substrate-free Hf₀.₅Zr₀.₅O₂ film 6 cation layers thick, cut parallel to the (1̄11) plane of the monoclinic P21/c crystal, Hf and Zr in alternate planes, bare, doped with 2 Gd for Hf and 1 O vacancy per 44 Å² cell, dopants in the second cation layer | r²SCAN on r²SCAN+rVV10 geometries (remark: not checked against measurements; includes a move of the O vacancy to the surface) | solution energy relative to bixbyite Gd₂O₃ and monoclinic HfO₂: 0.253 eV per Gd | vacuum-level step change ΔΔE_vac (doped minus undoped, dopant side minus opposite side): -0.34 eV
substrate-free HfO₂ film 6 cation layers thick, cut parallel to the (1̄11) plane of the monoclinic P21/c crystal, clean surfaces, 2 Gd substituting for Hf and 1 O vacancy per 44 Å² cell, dopants in the subsurface (second) cation layer | PBEsol on r²SCAN+rVV10 geometries (remark: not checked against measurements) | solution energy relative to bixbyite Gd₂O₃ and monoclinic HfO₂: 0.423 eV per Gd | vacuum-level step change ΔΔE_vac (doped minus undoped, dopant side minus opposite side): -0.04 eV